First-principles data

Crystal & Symmetry & System & Functional & Remark & Result \\
\hline
amorphous In-Ga-Zn oxide (In:Ga:Zn = 1:4:1) & - & H atom (neighbours Ga at 1.80 Å (which has 4 O), In at 1.92 Å (4 O); nearest O at 2.46 and 2.50 Å) at interstitial H (charge -1; as H on metal; nearest metals Ga at 1.8 Å, In at 1.9 Å, Ga at 2.8 Å, Ga at 3.0 Å and Zn at 3.2 Å) & HSE06 on r²SCAN geometries & such values missed their lab check, which had only other elements; a learned potential made the glass; usually not the lowest form at this charge; the sign means little, as η is near 1 & ²H quadrupole coupling constant C_Q 0.035 MHz; electric-field-gradient (EFG) asymmetry η 0.91 \\
Si0.5Ge0.5(100)-(2×1), with one H on each dimer atom, then modified (added O: 3.3 per nm²) & - & recoil ejection of SiHO from the surface, kick along the outward normal to the group SiHO as a whole with ligands that it shared with its neighbours, which has 1 Si-Ge, 1 Si-O and 1 O-Si bonds to the surface and whose Si lies 1.36 Å below the highest atom, 1.22 nm² cell at 0 K & RPBE on r²SCAN geometries & not checked against measurements & single-point removal energy of neutral SiHO with no geometry optimization 8.08 eV \\
interstitial fluorine in amorphous indium gallium zinc oxide (In:Ga:Zn = 3:1:2) & - & average over sites & HSE06 & a learned potential made the glass; not checked against measurements; a lower hop is often missed; one hop doesn't show how mobile it is & lowest energy barrier for one F jump between sites at charge state -1 1.03 eV \\
isolated Ni atom adsorbed at the B-type ledge of Mg(0001) (triangular microfacet geometry) & - & - & transition-state theory on RPBE with r²SCAN+rVV10's prefactor & the same calculation in r2SCAN+rVV10 missed its lab check on barriers; the adatom is metastable, as it's lower once it enters or rearranges the surface & per-path rate constant for adatom hopping on the terrace at 25 °C 1.2e+11 s⁻¹ \\
indium gallium zinc oxide & P2/m, No. 10 & interstitial O paired with a substitutional Al impurity at the Ga site, ordered cation arrangement, net magnetization 1 μB (q = -1), 0 μB (q = -2), local-minimum rather than ground-state structure for q = -2 & HSE06 & one charge is never the lowest (negative U); the pair isn't bound at some charges; such values missed their lab check & Franck–Condon relaxation energy in charge state -1 after a vertical transition from charge state -2 1.31 eV; Franck–Condon relaxation energy in charge state -2 after a vertical transition from charge state -1 1.89 eV \\
In interstitial in a-MoN & - & starting positions at the largest voids, after relaxation, mean over sites & PBEsol on r²SCAN geometries & the same calculation in r2SCAN missed its lab check; a learned potential made the glass; some hops end in hardly any well; other atoms move most in some hops; single hops understate the barrier to diffusion & single-hop diffusion barrier, easiest hop 1.77 eV; saddle-point solution energy of the lowest-barrier hop vs. bulk In 2.91 eV \\
zircon-type hafnium(IV) silicate & - & O vacancy paired with a substitutional F impurity at the O site, charge +3, atom: Hf with 7 O at 2.08 to 2.28 Å and 1 F at 2.20 Å, 2.2 Å from the defect & r²SCAN ΔSCF & such values missed their lab check, which had only other elements; the frozen core may make Hf's shifts 10 to 20% too large & Hf 4f XPS chemical shift relative to the defect-free host 0.89 eV; Hf 4f BE shift due to initial-state effects, relative to the perfect lattice 0.82 eV; final-state term of the Hf 4f CLS (referenced to the defect-free bulk) 0.07 eV \\
nickel monosilicide & Pnma, No. 62 & As-F pair (As on Si's site and F off-centre on a vacant Si site), MnP-type structure, 96-site supercell, pair separation 3.22 Å (ideal site separation 3.80 Å), 2 shared host neighbours, F coordinated by 3 Ni & r2SCAN & - & change in total relaxation volume on association of the two defects 0.1 Å3; largest displacement among the host lattice atoms 0.20 Å; q_Bader(As) -0.15 e; closest As-Ni contact 2.33 Å; distance of the arsenic atom from its nominal lattice position 0.05 Å; q_Bader(F) -0.74 e \\